{"formula": "LaScCu2O4 (lanthanum scandium copper oxide)", "sg": "P-3m1, #164", "xc": "DFT (r2SCAN)", "lowest ω_opt(Γ) (< 0 if imaginary) [1/cm]": 37.42}